DFT results

hexagonal Ti₄GaC₂Se (space group P-6m2), vanadium-on-Ti substitution (site 2 of 2), 1 in 16 by PBEsol => substitutional energy 0.57 eV
cubic CaZnSn (space group F-43m), Cd-on-Sn substitution (CdSn), 1 in 8 by r2SCAN+SOC => substitutional energy 1.20 eV